Computed values

Compound, Symmetry, Case, Theory, Remark, E_surf [J/m2]
Mn3WO6, R-3, (12-32) surface, r2SCAN+U, -, 0.94
(211) CdOSr3 surface, Pm-3m, -, DFT (r2SCAN), -, 0.57
Zr5Ge4, Pnma, (101) surface, DFT (r2SCAN), -, 1.66
(110) ordered Ge0.5Si0.5S2 surface, I-4, -, DFT (r2SCAN), -, 0.54
In2SbTe, P4/mmm, (110) surface, r2SCAN+rVV10, -, 0.42
(010) Cu4GaY surface, Cmmm, -, DFT (r2SCAN), -, 1.38
KNaBi2Ti4O12, R3, (10-11) surface, DFT (r2SCAN), -, 0.79
(001) Li2O3Ta surface, Immm, -, r2SCAN+rVV10, -, 1.25
(11-21) GeHfRh surface, P-62m, -, DFT (r2SCAN), -, 1.66
Fe2TiO5, C2/c, (31-1) surface, DFT (r2SCAN), -, 1.17
(101) AuBi24S48Sb7 surface, P1, -, r2SCAN+rVV10, may be polar, 0.37
(111) Ag5InY12 surface, Immm, -, DFT (r2SCAN), -, 1.08
(221) CGaY3 surface, Pm-3m, -, r2SCAN+rVV10, -, 1.60
(10-11) dhcp lanthanum surface, P63/mmc, -, DFT (r2SCAN), -, 0.79
Mo9NiSi6, I-42m, "(321) surface, no spin", DFT (r2SCAN), -, 2.44
(001) Bi3O2S3 surface, I4/mmm, -, r2SCAN+D4, -, 0.27